compound & symmetry & method & result & experiment \\
\hline
Ho2PoS2 & Immm & HSE06 hybrid DFT & density 6.55 g/cm³; energy above competing phases 10 meV/atom & - \\
LaBiO2I2 & Pmma & r2SCAN+D4 & density 6.77 g/cm³; energy above competing phases 1 meV/atom & - \\
ThOs₂Ge₂ & I4/mmm & rev-vdW-DF2 & density 13.69 g/cm³; energy above competing phases 36 meV/atom; states at Fermi level 0.59 per eV per atom & - \\
Cs₃MoF₆ & Fm-3m & r2SCAN+U & density 4.45 g/cm³; energy above competing phases -19 meV/atom & - \\
TaNb₁₂Al₃ & Pmmm & r2SCAN meta-GGA & density 8.10 g/cm³; energy above competing phases 7 meV/atom; cohesive energy 6.19 eV/atom; states at Fermi level 1.08 per eV per atom & - \\
MnCo & Pm-3m & r2SCAN+rVV10 & density 8.33 g/cm³; energy above competing phases 63 meV/atom; cohesive energy 4.36 eV/atom; states at Fermi level 0.73 per eV per atom & - \\
BaPbTeO₆ & P312 & r2SCAN meta-GGA & density 6.29 g/cm³; energy above competing phases -27 meV/atom; cohesive energy 4.33 eV/atom & - \\
Fe₅Ir₇ & Cmmm & r2SCAN meta-GGA & density 16.79 g/cm³; energy above competing phases 111 meV/atom; cohesive energy 6.14 eV/atom; states at Fermi level 0.71 per eV per atom & - \\
CaFe2O4-type CaGa₂O₄ & - & r2SCAN meta-GGA & density 5.61 g/cm³; energy above competing phases 0 meV/atom; cohesive energy 5.16 eV/atom & - \\
ordered Sn₀.₂₅Ge₀.₇₅ & P-4m2 & r2SCAN+rVV10 & density 5.49 g/cm³; energy above competing phases 47 meV/atom; cohesive energy 3.86 eV/atom; states at Fermi level 0.02 per eV per atom & - \\
chalcopyrite LiInSe2 & I-42d & r2SCAN meta-GGA & density 4.41 g/cm³; energy above competing phases -72 meV/atom; cohesive energy 3.31 eV/atom & LiInSe2 (orthorhombic, Pna21): density = 4.47 g/cm³ \\
Li₅TaO₅ & C2/m & r2SCAN meta-GGA & density 4.61 g/cm³; energy above competing phases 4 meV/atom; cohesive energy 5.26 eV/atom & - \\